Calculated properties

At the MGGAC level, ordered Sn0.5Si0.5O2 in I41/a shows a threshold energy for strong absorption (10 per micrometer) of 4.974 eV, a reflectance at 589 nm of 9.811 %, a real refractive index (589 nm) of 1.912, an optical constant k at λ = 589 nm of 0.000, a real refractive index (193 nm) of 1.978 and an optical constant k at λ = 193 nm of 0.401.
According to HSE06, Ge4SeSTe2 in Pm ((2,2) superlattice) has a threshold energy for strong absorption (10 per micrometer) of 1.035 eV, a reflectance at 589 nm of 42.33 %, a real refractive index (589 nm) of 4.357, an optical constant k at λ = 589 nm of 1.233, a real refractive index (193 nm) of 1.119 and an optical constant k at λ = 193 nm of 2.331.
As measured, La2S3 (γ, Th3P4-defect structure, I-43d) has a refractive index of 2.8 (at 550 nm). At the QSGW level, La2S3 in P21/m shows a threshold energy for strong absorption (10 per micrometer) of 3.737 eV, a reflectance at 589 nm of 20.97 %, a real refractive index (589 nm) of 2.690, an optical constant k at λ = 589 nm of 0.000, a real refractive index (193 nm) of 2.675 and an optical constant k at λ = 193 nm of 1.664.
According to PBEsol, NaLiSc2S4 in P3m1 (1 + 1 superlattice) has a threshold energy for strong absorption (10 per micrometer) of 2.405 eV, a reflectance at 589 nm of 29.56 %, a real refractive index (589 nm) of 3.383, an optical constant k at λ = 589 nm of 0.007, a real refractive index (193 nm) of 1.684 and an optical constant k at λ = 193 nm of 1.690.
According to GW (G₀W₀@HSE06), PbSeS in P2/m (1 + 1 superlattice) has a threshold energy for strong absorption (10 per micrometer) of 1.764 eV, a reflectance at 589 nm of 28.51 %, a real refractive index (589 nm) of 3.003, an optical constant k at λ = 589 nm of 0.882, a real refractive index (193 nm) of 1.550 and an optical constant k at λ = 193 nm of 1.958.